Simulation summary

## FeCu4S5 (I-4, No. 82)
MACE-MPA-0 (machine-learned potential) results
formation energy: -0.27 eV per atom